Computed values

LiMnGeF₇ [P3, #143] was studied in a learned potential, harmonic, on a structure that the potential relaxed and DFT didn't, where its wavenumber of the lowest-lying q = 0 optical phonon computed with an ML potential (negative for an unstable mode) equals 53 cm^-1, its ω_max(Γ) (MLIP, no LO-TO splitting) equals 699 cm^-1, its phonon ω_min over cell-doubling q (ML potential, < 0 if imaginary) equals 30 cm^-1, its largest imaginary phonon frequency from a machine-learning potential (given as negative, 0 if none) equals 0 cm^-1, its upper limit of the phonon spectrum predicted by an ML potential equals 701 cm^-1 and its ⟨ωph⟩ (ML potential) equals 320 cm^-1.

Sr2AsF [Pmmn] was studied in PET-MAD, harmonic (on a structure that the potential relaxed and DFT didn't), where its wavenumber of the lowest-lying q = 0 optical phonon computed with an ML potential (negative for an unstable mode) equals 56 cm^-1, its ω_max(Γ) (MLIP, no LO-TO splitting) equals 286 cm^-1, its phonon ω_min over cell-doubling q (ML potential, < 0 if imaginary) equals 26 cm^-1, its largest imaginary phonon frequency from a machine-learning potential (given as negative, 0 if none) equals 0 cm^-1, its upper limit of the phonon spectrum predicted by an ML potential equals 305 cm^-1 and its ⟨ωph⟩ (ML potential) equals 143 cm^-1.

Cs₂CoO₃ [C2/m, #12] was studied in a learned potential, harmonic, on a structure that the potential relaxed and DFT didn't, where its wavenumber of the lowest-lying q = 0 optical phonon computed with an ML potential (negative for an unstable mode) equals 18 cm^-1, its ω_max(Γ) (MLIP, no LO-TO splitting) equals 707 cm^-1, its phonon ω_min over cell-doubling q (ML potential, < 0 if imaginary) equals -5 cm^-1 and its upper limit of the phonon spectrum predicted by an ML potential equals 736 cm^-1.

LaZr₂Zn₆ [P6/mmm, #191] was studied in PET-MAD, harmonic (on a structure that the potential relaxed and DFT didn't), where its wavenumber of the lowest-lying q = 0 optical phonon computed with an ML potential (negative for an unstable mode) equals 70 cm^-1, its ω_max(Γ) (MLIP, no LO-TO splitting) equals 215 cm^-1, its phonon ω_min over cell-doubling q (ML potential, < 0 if imaginary) equals -15 cm^-1, its largest imaginary phonon frequency from a machine-learning potential (given as negative, 0 if none) equals -15 cm^-1 and its upper limit of the phonon spectrum predicted by an ML potential equals 234 cm^-1.

RbLiMgI₄ [I4̄, #82] (element: Li) was studied in a learned potential, harmonic, on a structure that the potential relaxed and DFT didn't, where its wavenumber of the lowest-lying q = 0 optical phonon computed with an ML potential (negative for an unstable mode) equals 34 cm^-1, its ω_max(Γ) (MLIP, no LO-TO splitting) equals 281 cm^-1, its phonon ω_min over cell-doubling q (ML potential, < 0 if imaginary) equals 24 cm^-1, its largest imaginary phonon frequency from a machine-learning potential (given as negative, 0 if none) equals 0 cm^-1, its upper limit of the phonon spectrum predicted by an ML potential equals 310 cm^-1 and its ⟨ωph⟩ (ML potential) equals 114 cm^-1.

Within PET-MAD, harmonic (on a structure that the potential relaxed and DFT didn't), RbI2Br [P213] is found to have a wavenumber of the lowest-lying q = 0 optical phonon computed with an ML potential (negative for an unstable mode) of 22 cm^-1, an ω_max(Γ) (MLIP, no LO-TO splitting) of 159 cm^-1, a phonon ω_min over cell-doubling q (ML potential, < 0 if imaginary) of 17 cm^-1, a largest imaginary phonon frequency from a machine-learning potential (given as negative, 0 if none) of 0 cm^-1, an upper limit of the phonon spectrum predicted by an ML potential of 169 cm^-1 and a ⟨ωph⟩ (ML potential) of 68 cm^-1.

Within a learned potential, harmonic, on a structure that the potential relaxed and DFT didn't, yttrium oxybromide [R3̄m, #166] is found to have a wavenumber of the lowest-lying q = 0 optical phonon computed with an ML potential (negative for an unstable mode) of 80 cm^-1, an ω_max(Γ) (MLIP, no LO-TO splitting) of 515 cm^-1, a phonon ω_min over cell-doubling q (ML potential, < 0 if imaginary) of 14 cm^-1, a largest imaginary phonon frequency from a machine-learning potential (given as negative, 0 if none) of 0 cm^-1, an upper limit of the phonon spectrum predicted by an ML potential of 589 cm^-1 and a ⟨ωph⟩ (ML potential) of 245 cm^-1.

Within PET-MAD, harmonic (on a structure that the potential relaxed and DFT didn't), K3O(N3) [P4/mbm] (element: N) is found to have a wavenumber of the lowest-lying q = 0 optical phonon computed with an ML potential (negative for an unstable mode) of -19 cm^-1, an ω_max(Γ) (MLIP, no LO-TO splitting) of 2135 cm^-1, a phonon ω_min over cell-doubling q (ML potential, < 0 if imaginary) of -78 cm^-1, a largest imaginary phonon frequency from a machine-learning potential (given as negative, 0 if none) of -78 cm^-1 and an upper limit of the phonon spectrum predicted by an ML potential of 2149 cm^-1.